First-principles data

Calculations on a surface O atom (bonded to H and Zn, and to B of the adsorbate; donating an H bond to O; 0.6 Å above the adsorbate-free surface's top heavy atom) beside intact adsorbed BF3 on hydroxylated wurtzite ZnO(0001), with 5.6 bridging OH per nm² (coverage 0.92 per nm²) with r2SCAN+rVV10 (remark: the slab has an unscreened polarization field; a bond of the surface opens) yield an internuclear distance of the oxygen-hydrogen bond of 1.04 Å, an internuclear distance of the oxygen-zinc bond of 1.99 Å, an O–B(ads) bond length of 1.43 Å and a H-bond distance between its own H and the accepting O atom of 1.49 Å. With PBEsol on HSE06 geometries, we obtain for Ti on Al's site next to interstitial H in wurtzite AlN (space group P63mc) (charge -2, spin 1, about Cs symmetry, nucleus: Al with 4 N at 1.82 to 1.91 Å, 3.07 Å from the atom with the most spin, mean of 2 alike) a quadrupole coupling constant CQ(²⁷Al) of -4.04 MHz and a spin density integrated over the atom's Voronoi cell of 0.015 electrons. Calculations on the reaction Al-N + H2 → Al-H + H-N of one molecule with one Al-N bond in non-crystalline Al3O3N (local geometry of one 2.04 Å bond selected for an energetically low transition state: target Al linked to 1 O and 3 N, outgoing N to 4 Al with back bonds at 107°, 110° and 112° to the reacting bond) with r2SCAN+rVV10 (remark: this method missed its lab check on reaction energies; a learned potential made the glass; the search is unsure in glasses with a metal) yield an E(product) − E(empty glass) − E(free molecule) of 0.31 eV. Calculations on Mn_6/ML-MoSe2 (ML = monolayer) (best structure from the search, no reaction with the substrate) with r2SCAN+rVV10 (remark: this method missed its lab check; rests on an intact structure that is metastable against reacting with the surface; the program warned about an electronic state; its magnetic state differs between methods) yield a detachment energy of one atom to an isolated adatom of 1.32 eV. With RPBE on rescaled r2SCAN geometries, we obtain for interstitial Ar in IrSi (space group Pnma) (most stable site, Ar next to 4 Ir and 5 Si, host Si/Ir displaced off the lattice sites, Ar taken from Ar gas) (remark: not checked against measurements; the small cell strains the interstitial, raising its energy) an E_sol (no ZPE) of 8.05 eV and a solution energy including r2SCAN zero-point energy of 8.09 eV. Calculations on the band of the Si-H stretch of SiH bonded to two Ge and Si (one mode per cell) at the reacting site after the step SiH2* → SiH* + H* (bridging neighbouring atoms of two dimers in one row (Ge and Ge)) on otherwise adsorbate-free Si(001)(2×1) (lateral cell size 2.4 nm²) with rev-vdW-DF2 (remark: the product may have lower forms) yield an average length of the bonds undergoing the stretching vibration of 1.522 Å. With r2SCAN ΔSCF on r2SCAN+rVV10 geometries, we obtain for a B atom (bonded to 3 F, and to O of the surface) of intact adsorbed BF3 on hydroxylated monoclinic ZrO2(-111), with 4.5 bridging OH per nm² (coverage 0.75 per nm²) (remark: its lab check passed, but had no case like this; a bond of the surface opens) a binding energy Eb of the boron 1s level with respect to the vacuum level of the surface without adsorbates (calibrated to one measured line) of 199.07 eV. Calculations on a single Cl atom inserted into amorphous Ti42C17N41 (averaged over cells, 50% occupancy of the most stable site in equilibrium with ideal Cl2 gas) with RPBE on rescaled r2SCAN geometries (remark: not checked against measurements; a site's energy may be too low, if the glass itself settled; a most stable site has a host atom moved to another place, and a lower one may have been missed; a learned potential made the glass) yield a base-10 logarithm of the gas pressure in bar at 25 °C of -19.1, a base-10 logarithm of the gas pressure in bar at 100 °C of -13.5 and a base-10 logarithm of the gas pressure in bar at 400 °C of -3.6. With PBE0-D3(BJ)/SMD//B3LYP-D4, we obtain for aqueous acid attack by H3O⁺ on cluster-modeled SiO2 (SiF3-OSiH3) with hydrolytic Si-O bond rupture (1 M etchant, 4 more waters treated explicitly, associative channel) (remark: this method missed its lab check; probably too high, as the hydronium must stay beside the bond) a Gibbs free energy of the reactant complex relative to the separated reactants at 25 °C of 29.2 kJ/mol, a ΔG‡(TS1) vs. separated reactants (Si–O formation, 25 °C) of 41.5 kJ/mol, a free energy of intermediate 1 (adduct) at 25 °C with respect to the separated reactants of 35.8 kJ/mol, a Gibbs free energy change from the isolated reactants to the second transition state (involving 2 H transfers) at 25 °C of 53.9 kJ/mol, a Gibbs energy ΔG of the 2nd intermediate (addition complex) relative to the infinitely separated reactants at 25 °C of 40.4 kJ/mol and a free energy of the third transition state (Si-O bond breaking) with respect to the isolated reactants at 25 °C of 51.2 kJ/mol. Calculations on a single interstitial Mo atom in a-Sc2O3 (q = +4, cell-to-cell mean) with r2SCAN meta-GGA (remark: not checked against measurements; a learned potential made the glass; a lower path may be missing) yield an Em for migration 10 Å away from the lowest-energy site of 5.58 eV. Calculations on SiC (space group P63mc) (wurtzite structure, in shear on (10-10) along [-12-10], other stresses relaxed) with r2SCAN meta-GGA yield a ΔV/V0 at shear strain γ = 21% of -0.2 %, a ΔV/V0 at shear strain γ = 24.5% of -0.5 %, a ΔV/V0 at shear strain γ = 28% of -1.1 %, a ΔV/V0 at shear strain γ = 31.5% of -1.8 % and a ΔV/V0 at shear strain γ = 35% of -2.9 %. With RPBE//r2SCAN+rVV10, we obtain for the etch step (*Ge)(*GeH)2Ge(OH) + H2O(g) + H2O(g) → (*Ge)(*GeH)Ge(OH)2 + *GeH2 + H2O(g) (H2O breaking the Ge-Ge chain bond, with a second H2O as the proton's relay) on H-Ge(110) surface with each top Ge atom singly terminated (periodic slab with a lateral area of 1.36 nm²) (remark: not checked against measurements) a total adsorption energy of the two co-adsorbed reactants (negative for exothermic adsorption) of -0.35 eV, a reaction energy ΔEr (free reactants → free products) of 1.51 eV, a ΔE (separated reactants → adsorbed products) of 1.46 eV and a desorption energy E_des of the volatile product of 0.05 eV. With r2SCAN meta-GGA, we obtain for an In atom (bonded to 5 O; 2.51 Å from the defect) at interstitial H (charge +1; as a hydroxyl; nearest metals In at 2.5 Å, Ga at 2.5 Å, Ga at 2.7 Å, Ga at 3.1 Å and Ga at 3.1 Å) in non-crystalline In-Ga oxide of metal composition In:Ga = 1:1 (remark: not checked against measurements; a learned potential made the glass; includes a lasting rearrangement of the glass; without the cell's charged background, about 0.2 eV higher per unit of positive charge; with the core hole its sign may differ) an In 1s binding energy shift without final-state effects, relative to the In average in the defect-free film of -0.04 eV and an In 1s BE shift (initial state only, same atom, defective minus pristine) of -0.27 eV. With PBE0-D3(BJ)/SMD//B3LYP-D4, we obtain for aqueous acid attack by H3O⁺ on cluster-modeled Y2O3 (Y(OH)2(H2O)-OY(OH)2(H2O)) with hydrolytic Y-O bond rupture (hydrolysis in 1 M etchant with 3 extra explicit solvent waters) (remark: this method missed its lab check; the metal has fewer neighbors than in many solids, so may react far more easily than its film; the metal may hold too few waters; ωB97M-V's barriers on metals are below measured ones; forms with a further bridge, which can be much lower, were left out) a largest free energy barrier at 25 °C measured from the reactants or any preceding minimum of 31.1 kJ/mol and a log10 of the Eyring rate constant per bond (s⁻¹) at 25 °C and 1 M etchant of 7.3. Calculations on an O atom (bonded to 1 H at 1.00 Å and 2 Ga at 1.89 to 1.95 Å; bonded to the added H; 3.3 Å into the amorphous InGaZnO4 from the interface) at interstitial H (charge +1; 4.0 Å into the amorphous InGaZnO4 from the interface) in a stack of amorphous HfO2 film on amorphous InGaZnO4 with PBEsol ΔSCF on HSE06 geometries (remark: atoms' shifts narrowly missed their lab check; one small model of the interface) yield an O 1s BE shift vs. the same atom without the defect of 1.79 eV, an O 1s binding-energy shift excluding final-state screening, vs. the same atom with no defect of 1.28 eV and a ΔEB^final(O 1s), screening term only, vs. the same atom without the defect of 0.51 eV. Calculations on the reaction NH2N(CH3)2(g) → NH2* + N(CH3)2* (dissociative adsorption; NH2 goes to the Sb atom and N(CH3)2 to the Ga atom) at two bonded surface atoms (bare Ga and bare Sb) on GaSb(110) clean surface (1.58 nm² slab cell) with transition-state theory on RPBE//r2SCAN+rVV10 (remark: r2SCAN+rVV10 missed its lab check on barriers; its electronic state is in doubt) yield a log rate (base 10, s⁻¹ per free site) with the gas at 1 Torr as the initial state, at 400 °C of -8.0, a log rate (base 10, s⁻¹ per free site) with the gas at 1 Torr as the initial state, at 550 °C of -6.3, a log rate (base 10, s⁻¹ per free site) with the gas at 1 Torr as the initial state, at 700 °C of -5.1, a log₁₀ of the first-order rate constant for reaction from the adsorbed state, in s⁻¹, at 400 °C of 1.8, a log₁₀ of the first-order rate constant for reaction from the adsorbed state, in s⁻¹, at 550 °C of 3.9 and a log₁₀ of the first-order rate constant for reaction from the adsorbed state, in s⁻¹, at 700 °C of 5.4. Calculations on the short-circuited RuO2(100)/Pca2_1-Hf0.5Zr0.5O2(001)/RuO2(100) heterostructure with each electrode terminated by its O plane (8 cation planes thick, ordered alloy, rutile RuO2 strained to fit the film, abrupt single-domain model, polarization counted from cubic fluorite, with 1/2 O removed and 1/2 N added for each outermost cation at its top interface, polarized toward the top interface) with RPBE on r2SCAN+rVV10 geometries (remark: not checked against measurements; an electrode reconstructed; the film became distorted at an interface; sensitive to spin in the reference capacitor; the reference film became distorted at an interface) yield a change in the top electron barrier on going from the stoichiometric to the off-stoichiometric interface of -0.16 eV. Calculations on Cl2/GaAs(110), clean surface (coverage 0.74 per nm², reacted: split into Cl (on As) and Cl (on Ga), 1 Cl-Cl bond opened) with HSE06-D3//r2SCAN+rVV10 (remark: the same calculation in r2SCAN+rVV10 missed its lab check; other products may be lower) yield a ΔE_ads, reactive, from the gas phase (exothermic < 0) of -3.43 eV. Calculations on the band of the rock of CH2 bonded to C and N (mixed with the rock of CH3 bonded to C; the 3rd highest in wavenumber of 3 such; 3 modes per cell) at the reacting site after the step O-H* + Hf(NEt2)4 → O-Hf(NEt2)3* + HNEt2 on α-cristobalite SiO2(101) surface with 4.9 single silanol groups per nm² (lateral cell size 1.6 nm²) with DFT (PBEsol) (remark: not checked against measurements; the product may have lower forms; rough, from few k-points) yield an in-plane IR intensity per cell (x + y) of 20 km/mol. Calculations on MoO2Cl2* → MoOCl2* + O* on Si-terminated Mo3Si(110) with 8.9 Si/nm² preadsorbed (simulation cell of 1.35 nm² in the surface plane) with r2SCAN+rVV10//rev-vdW-DF2 (remark: the same calculation in rev-vdW-DF2 missed its lab check on clean surfaces' barriers) yield an apparent activation energy relative to the gas-phase reactant of -2.45 eV and a ΔΔE_TS (covered − clean, each vs. gas phase) of 0.02 eV. Calculations on the reaction Zn-O + H2 → Zn-H + H-O of one molecule with one Zn-O bond in non-crystalline ZnSnO3 (at one 2.07 Å bond chosen for a low-energy saddle point, where the Zn under attack has 4 O neighbours and the leaving O has 3 Zn and 1 Sn, its other bonds lying at 97°, 111° and 125° to this one) with r2SCAN+rVV10 (remark: a learned potential made the glass; reducing the cations instead may be far more favourable; includes a lasting rearrangement of the glass) yield a zero-point correction to ETS, with the free gas and the empty glass as reference of 0.11 eV and a zero-point energy correction to the reaction energy (relative to the free gas and the empty glass) of 0.22 eV. With RPBE, we obtain for bromine at the coincidence-lattice interface between the (111) face of Cu and the (0001) face of Ru (interfacial solute density of one atom per 0.72 nm², 13:12 surface cells in coincidence at 16.1°, ruthenium layer strained by -2.7% and -2.7%) (remark: the same calculation in r2SCAN missed its lab check; an idealized interface, with no sites tried inside the Ru; the conductor would break within itself first) a solute-induced change in the work of separation per solute atom in the Rice-Wang model, solute on the Cu side after fracture (negative = embrittling) of -3.30 eV. With HSE06 (relaxed in HSE06), we obtain for F on O's site in amorphous Ga-Zn oxide (Ga:Zn = 5:1) (at an O site originally bonded to Ga at 1.84 Å, Ga at 1.88 Å, Ga at 1.90 Å) (remark: a learned potential made the glass; not checked against measurements; one site in one model) a Fermi level, counted upwards from the conduction band minimum, at which the ion takes two electrons and parts into a neutral O vacancy and a distant ion (charge +1) of 0.18 eV. Calculations on the reaction Si2H6* → SiH3SiH2* + H* on Si-terminated TaSi2(10-12) precovered with 9.2 Cl per nm² (1.53 nm² cell) with r2SCAN+rVV10//rev-vdW-DF2 (remark: the same calculation in rev-vdW-DF2 missed its lab check on clean surfaces' barriers; the surface itself rearranges; the layer rearranges into a lower form than its reference; it may split as it lands; the layer has a lower arrangement that the search missed; counts from the reactant's rearranged layer; the top may be too high, as its layer is in a higher form than the reactant's; may include a further rebuilding of the surface; the layer is metastable; no saddle was found on the path) yield a top of the proposed energy profile, referenced to the adsorbed reactant of 1.58 eV. Calculations on BaF2 (space group Fm-3m, #225) (CaF2 prototype, tensile axis ∥ [110], all other σij = 0) with r2SCAN meta-GGA yield a lowest phonon frequency at 12.5% tensile strain (small-supercell wavevectors, translational modes excluded, negative if imaginary) of 1.55 THz and a lowest phonon frequency at 15% tensile strain (small-supercell wavevectors, translational modes excluded, negative if imaginary) of 0.51 THz. Calculations on a Zn atom (bonded to 4 O; 2.92 Å from the defect) at interstitial H (charge -1; as H on metal; nearest metals Ga at 1.5 Å, Zn at 2.1 Å, Ga at 2.7 Å, Zn at 2.9 Å and Ga at 3.1 Å) in non-crystalline Ga-Zn oxide of metal composition Ga:Zn = 1:1 with HSE06 on r2SCAN geometries (remark: such values missed their lab check; a learned potential made the glass; usually not the lowest form at this charge) yield a ⁶⁷Zn NMR quadrupolar coupling parameter C_Q of 20.8 MHz. With HSE06-D3(BJ) on r2SCAN+rVV10 geometries, we obtain for a PtSSe (S-Pt-Se from the bottom) on ZrS2 bilayer with the ZrS2 layer on AbC and the PtSSe layer on CbA sites (stacking listed bottom to top, anions in uppercase, layers strained to a common in-plane lattice constant) (remark: not checked against measurements) an electrostatic potential of the top vacuum region relative to the bottom one of 867.3 mV. With ωB97M-V//r2SCAN+rVV10, we obtain for the reaction Al(PEt3)* + PEt3(g) → Al(PEt3)2* at the added Al atom (originally bonded to 5 F) on α-AlF3(01-12) plus one AlF3 unit (lateral cell area of 1.92 nm²) (remark: not checked against measurements; a state may be metastable) a reaction energy of the ligand's uptake of -1.56 eV. With RPBE//rev-vdW-DF2, we obtain for the reaction SiH3Cl* → SiH2Cl* + H* on Si-terminated tetragonal MoSi2(112) precovered with 16.9 F per nm² (1.24 nm² cell) (remark: the surface itself rearranges; the layer has a lower arrangement that the search missed; the layer rearranges into a higher form than its reference, and a lower one may exist; may include a further rebuilding of the surface; the reactant is unbound in this method, so this means little) an ETS − EIS, with the adsorbed reactant as initial state of 2.52 eV. Calculations on F on O's site next to F on O's site in cubic Y2O3 (space group Ia-3) (charge +1, spin 1/2, about C1 symmetry, nucleus: O with 4 Y at 2.22 to 2.33 Å, 4.23 Å from the atom with the most spin) with DD-PBE0 on HSE06 geometries (remark: this charge is never the stable one) yield an a_iso(¹⁷O) of -12.0 MHz, a ¹⁷O anisotropic hfi parameter (A∥ − a)/2 of -2.21 MHz, a ¹⁷O quadrupolar coupling constant CQ of -0.67 MHz and a spin density integrated over the atom's Voronoi cell of 0.043 electrons. With HSE06 + one-dimensional multiphonon theory, we obtain for a Cd_{Sn} center in rutile SnO2 (overall spin moment 2 μB when the defect charge is 0, 1 μB when it is -1) (remark: the carrier changes its orbital on the way; from an extrapolated curve; other routes probably dominate; such values missed their lab check badly, and real capture can be far faster) an electron capture cross-section σn at room temperature via direct multiphonon emission, defect charge q = 0 before capture of 1.1e-21 cm², an electron capture cross-section σn at 150 K via direct multiphonon emission, defect charge q = 0 before capture of 3e-22 cm², an electron capture cross-section σn at 450 K via direct multiphonon emission, defect charge q = 0 before capture of 5.7e-21 cm², an electron capture coefficient Cn at room temperature by direct multiphonon capture, initial charge state 0 of 2.6e-14 cm³/s and an Ea of the electron capture cross section around 300 K, defect initially in charge state 0 of 0.09 eV. With optB88-vdW//rev-vdW-DF2, we obtain for the reaction H2O* + Cl* → HCl* + OH* on Al-terminated D023-ZrAl3(110) (remark: the same calculation in rev-vdW-DF2 missed its lab check) an ETS − EIS, with the reactants adsorbed separately as the initial state of 0.72 eV.